{"compound": "OH-terminated α-Al2O3(0001) with terminal and bridging OH densities of 5.1 and 5.1 nm⁻², respectively", "system": "surface Al atom (bonded to 4 O, and to O of the adsorbate; 1.6 Å below the adsorbate-free surface's top heavy atom) beside intact adsorbed MeOH, θ = 0.73 nm⁻²", "method": "r²SCAN ΔSCF on r²SCAN+rVV10 geometries", "remark": "a bond of the surface opens", "core-level Al 2p3/2 binding-energy shift (relative to the substrate's own line) [eV]": 0.72, "initial-state part of the Al 2p3/2 shift (relative to the substrate's own line) [eV]": 0.35, "final-state (screening) part of the Al 2p3/2 shift (relative to the substrate's own line) [eV]": 0.37}